Computed values

crystal; symmetry; theory; result
Ca6PdZn5; Cmmm; DFT (r2SCAN); "4d orbital population per Pd atom (occupied states) 9.7; centroid of the occupied Pd 4d PDOS (E_F = 0) -2.66 eV; 3d orbital population per Zn atom (occupied states) 10; centroid of the occupied Zn 3d PDOS (E_F = 0) -7.20 eV"
C10H11N3O2; P-1; r2SCAN+rVV10; "2p orbital population per C atom (occupied states) 2.7; occupied C 2p band centre relative to the VBM -5.01 eV; 1s orbital population per H atom (occupied states) 0.7; occupied H 1s band centre relative to the VBM -5.35 eV; 2p orbital population per O atom (occupied states) 4.4; occupied O 2p band centre relative to the VBM -3.89 eV"
LaCuON; P4/nmm; DFT (r2SCAN); "2p orbital population per O atom (occupied states) 4.6; centroid of the occupied O 2p PDOS (E_F = 0) -3.99 eV; 2p orbital population per N atom (occupied states) 4.3; centroid of the occupied N 2p PDOS (E_F = 0) -3.34 eV"
C12H24CdN10O10; P-1; r2SCAN+rVV10; "2p orbital population per N atom (occupied states) 3.3; occupied N 2p band centre relative to the VBM -4.46 eV; 1s orbital population per H atom (occupied states) 0.5; occupied H 1s band centre relative to the VBM -5.82 eV"
SrBi2Cu2O4Se2; I4/mmm; r2SCAN+rVV10; "6s orbital population per Bi atom (occupied states) 1.6; centroid of the occupied Bi 6s PDOS (E_F = 0) -8.35 eV; 6p orbital population per Bi atom (occupied states) 1.5; centroid of the occupied Bi 6p PDOS (E_F = 0) -3.23 eV; 3d orbital population per Cu atom (occupied states) 9.6; centroid of the occupied Cu 3d PDOS (E_F = 0) -2.56 eV"
Ca2Au4Al5; Fmmm; DFT (r2SCAN); "5d orbital population per Au atom (occupied states) 9.6; centroid of the occupied Au 5d PDOS (E_F = 0) -5.62 eV; 3p orbital population per Al atom (occupied states) 2.6; centroid of the occupied Al 3p PDOS (E_F = 0) -3.57 eV"
Rh5Al6; Immm; DFT (r2SCAN); "4d orbital population per Rh atom (occupied states) 8.5; centroid of the occupied Rh 4d PDOS (E_F = 0) -3.25 eV; 3p orbital population per Al atom (occupied states) 2.0; centroid of the occupied Al 3p PDOS (E_F = 0) -4.24 eV"
ordered Ba0.5Sr1.5Mg; P4/mmm; DFT (r2SCAN); "5p orbital population per Ba atom (occupied states) 6.0; centroid of the occupied Ba 5p PDOS (E_F = 0) -14.73 eV"
Pb2ZnF6; P42/ncm; DFT (r2SCAN); "6s orbital population per Pb atom (occupied states) 1.9; occupied Pb 6s band centre relative to the VBM -4.80 eV; 6p orbital population per Pb atom (occupied states) 0.7; occupied Pb 6p band centre relative to the VBM -3.58 eV; 3d orbital population per Zn atom (occupied states) 10; occupied Zn 3d band centre relative to the VBM -3.17 eV"
VRhB3; Cmcm; DFT (r2SCAN); "3d orbital population per V atom (occupied states) 3.9; centroid of the occupied V 3d PDOS (E_F = 0) -3.05 eV; 4d orbital population per Rh atom (occupied states) 8.1; centroid of the occupied Rh 4d PDOS (E_F = 0) -3.85 eV; 2p orbital population per B atom (occupied states) 2.5; centroid of the occupied B 2p PDOS (E_F = 0) -6.03 eV"
Y5Rh2Cu; I4/mcm; DFT (r2SCAN); "4d orbital population per Y atom (occupied states) 2.0; centroid of the occupied Y 4d PDOS (E_F = 0) -1.86 eV; 4d orbital population per Rh atom (occupied states) 8.4; centroid of the occupied Rh 4d PDOS (E_F = 0) -2.65 eV; 3d orbital population per Cu atom (occupied states) 9.7; centroid of the occupied Cu 3d PDOS (E_F = 0) -2.86 eV"
C21H15BiO6; R3; r2SCAN+rVV10; "1s orbital population per H atom (occupied states) 0.7; occupied H 1s band centre relative to the VBM -5.04 eV; 2p orbital population per C atom (occupied states) 2.7; occupied C 2p band centre relative to the VBM -4.10 eV; 6s orbital population per Bi atom (occupied states) 1.9; occupied Bi 6s band centre relative to the VBM -8.37 eV"
Sr2LaAl2Sb4; C2/m; r2SCAN+rVV10; "5p orbital population per Sb atom (occupied states) 4.0; centroid of the occupied Sb 5p PDOS (E_F = 0) -3.16 eV"
Li3TmAs2; P-3m1; DFT (r2SCAN); "5d orbital population per Tm atom (occupied states) 2.0; 4s orbital population per As atom (occupied states) 1.6; occupied As 4s band centre relative to the VBM -10.65 eV; 4p orbital population per As atom (occupied states) 4.5; occupied As 4p band centre relative to the VBM -2.57 eV"
CsEuAsS3; P21/c; r2SCAN+rVV10; "5p orbital population per Cs atom (occupied states) 6.0; occupied Cs 5p band centre relative to the VBM -9.83 eV; 5d orbital population per Eu atom (occupied states) 1.3; 4f orbital population per Eu atom (occupied states) 6.9; occupied Eu 4f band centre relative to the VBM -0.11 eV; 4s orbital population per As atom (occupied states) 1.7"
C18H13Br; P-1; r2SCAN+rVV10; "2p orbital population per C atom (occupied states) 3.1; 1s orbital population per H atom (occupied states) 0.7; occupied H 1s band centre relative to the VBM -5.69 eV; 4p orbital population per Br atom (occupied states) 5.1; occupied Br 4p band centre relative to the VBM -2.42 eV"
Sc2MgAu4In; R-3m; DFT (r2SCAN); "3d orbital population per Sc atom (occupied states) 2.0; centroid of the occupied Sc 3d PDOS (E_F = 0) -2.52 eV; 5d orbital population per Au atom (occupied states) 9.7; centroid of the occupied Au 5d PDOS (E_F = 0) -5.09 eV; 5s orbital population per In atom (occupied states) 1.3; centroid of the occupied In 5s PDOS (E_F = 0) -6.10 eV"
Ba2Pt4AgZn3; P-4m2; DFT (r2SCAN); "3d orbital population per Zn atom (occupied states) 10; centroid of the occupied Zn 3d PDOS (E_F = 0) -7.07 eV"
K2CeCu2S4; C2/m; DFT (r2SCAN); "3p orbital population per K atom (occupied states) 6.0; occupied K 3p band centre relative to the VBM -14.25 eV; 5d orbital population per Ce atom (occupied states) 2.2; 4f orbital population per Ce atom (occupied states) 1.0; occupied Ce 4f band centre relative to the VBM -1.30 eV; 3d orbital population per Cu atom (occupied states) 9.7"
Pr2Ti3O8Cl2; Pbcn; DFT (r2SCAN); "3p orbital population per Cl atom (occupied states) 5.4; occupied Cl 3p band centre relative to the VBM -1.50 eV"
VZnAl2; I-4m2; DFT (r2SCAN); "3d orbital population per V atom (occupied states) 4.2; centroid of the occupied V 3d PDOS (E_F = 0) -1.40 eV; 3d orbital population per Zn atom (occupied states) 9.9; centroid of the occupied Zn 3d PDOS (E_F = 0) -7.54 eV; 3p orbital population per Al atom (occupied states) 2.6; centroid of the occupied Al 3p PDOS (E_F = 0) -3.73 eV"
CaPdAgIn; F-43m; DFT (r2SCAN); "5p orbital population per In atom (occupied states) 2.7; centroid of the occupied In 5p PDOS (E_F = 0) -2.33 eV"
MgIn8Sn2; P4/mmm; DFT (r2SCAN); "5p orbital population per Sn atom (occupied states) 2.3; centroid of the occupied Sn 5p PDOS (E_F = 0) -3.24 eV"
Sr2PtAg; P21/m; DFT (r2SCAN); "5d orbital population per Pt atom (occupied states) 9.5; centroid of the occupied Pt 5d PDOS (E_F = 0) -2.61 eV; 4d orbital population per Ag atom (occupied states) 9.9; centroid of the occupied Ag 4d PDOS (E_F = 0) -5.15 eV"
Li4HoEr3S8; R-3m; DFT (r2SCAN); "5d orbital population per Ho atom (occupied states) 1.9; 5d orbital population per Er atom (occupied states) 1.8; 3p orbital population per S atom (occupied states) 4.9; occupied S 3p band centre relative to the VBM -1.83 eV"
GdNi4B; P6/mmm; DFT (r2SCAN); "5d orbital population per Gd atom (occupied states) 2.3; centroid of the occupied Gd 5d PDOS (E_F = 0) -3.06 eV; 4f orbital population per Gd atom (occupied states) 7.1; centroid of the occupied Gd 4f PDOS (E_F = 0) -4.80 eV; 3d orbital population per Ni atom (occupied states) 8.8; centroid of the occupied Ni 3d PDOS (E_F = 0) -2.15 eV"
Ti3NSe3; P21/m; DFT (r2SCAN); "3d orbital population per Ti atom (occupied states) 2.6; centroid of the occupied Ti 3d PDOS (E_F = 0) -2.79 eV; 2p orbital population per N atom (occupied states) 4.2; centroid of the occupied N 2p PDOS (E_F = 0) -5.51 eV; 4p orbital population per Se atom (occupied states) 4.5; centroid of the occupied Se 4p PDOS (E_F = 0) -3.42 eV"
La6Ag2Au; P-3m1; DFT (r2SCAN); "5d orbital population per La atom (occupied states) 2.3; centroid of the occupied La 5d PDOS (E_F = 0) -1.22 eV; 4f orbital population per La atom (occupied states) 0.1; centroid of the occupied La 4f PDOS (E_F = 0) -1.03 eV; 4d orbital population per Ag atom (occupied states) 9.7; centroid of the occupied Ag 4d PDOS (E_F = 0) -5.02 eV"
Sc8Ge3Se4S; R-3m; DFT (r2SCAN); "4p orbital population per Se atom (occupied states) 4.8; centroid of the occupied Se 4p PDOS (E_F = 0) -4.68 eV; 3p orbital population per S atom (occupied states) 4.8; centroid of the occupied S 3p PDOS (E_F = 0) -5.18 eV"
C8H16N6O6S2; P-1; r2SCAN+rVV10; "2p orbital population per C atom (occupied states) 2.6; occupied C 2p band centre relative to the VBM -4.43 eV; 1s orbital population per H atom (occupied states) 0.5; occupied H 1s band centre relative to the VBM -6.69 eV; 2p orbital population per O atom (occupied states) 4.9; occupied O 2p band centre relative to the VBM -2.58 eV"
C5H8N2O3; P21; r2SCAN+rVV10; "2p orbital population per N atom (occupied states) 3.7; occupied N 2p band centre relative to the VBM -5.11 eV"
KAu3Sn3; Pmmn; DFT (r2SCAN); "5p orbital population per Sn atom (occupied states) 2.7; centroid of the occupied Sn 5p PDOS (E_F = 0) -3.38 eV"